{"formula": "polar o-phase (Pca21) Hf₀.₅Zr₀.₅O₂ (111) film with 5 layers of metal ions and vacuum on both sides", "case": "polar axis c, Hf and Zr in alternate planes, in-plane lattice relaxed, with areas as cut, bare", "xc": "r2SCAN+rVV10", "remark": "not checked against measurements", "effective coordination number in cation layer 1 (counted from the polarization's positive face)": 5.7, "effective coordination number in cation layer 2 (counted from the polarization's positive face)": 6.7, "effective coordination number in cation layer 3 (counted from the polarization's positive face)": 6.6, "effective coordination number in cation layer 4 (counted from the polarization's positive face)": 6.6, "effective coordination number in cation layer 5 (counted from the polarization's positive face)": 5.7}
{"formula": "polar o-phase (Pca21) HfO₂ (100) film with 6 layers of metal ions and vacuum on both sides", "case": "polar c axis, coverage of 2 H₂O per 25 Å² on each face", "xc": "r2SCAN+rVV10", "remark": "not checked against measurements", "effective coordination number in cation layer 1 (counted from the surface, mean of both faces)": 6.6, "effective coordination number in cation layer 2 (counted from the surface, mean of both faces)": 6.7, "effective coordination number in cation layer 3 (counted from the surface, mean of both faces)": 6.8}